First-principles data

crystal  space group  system  method  remark  result
GaInO4Zn  P2/m, #10  N interstitial defect (N_{i}), with its cations ordered, net spin 0 μB at charge +3 and 1 μB at charge +2  DD-r2SCAN  an unsure charge correction; from an extrapolated curve; such barriers missed their lab check, and real ones can be far lower  classical e⁻ capture barrier (CCD curve crossing, q_initial = +3) 0.23 eV
α-quartz O2Si  P3221, #154  C on the O site (C_{O}), net spin 0 μB at charge +2 and 1 μB at charge +1  r²SCAN  one charge is never the lowest (negative U); this method missed its lab check  ε(+2/+1) − Ev 1.34 eV; Ec − ε(+2/+1) 5.27 eV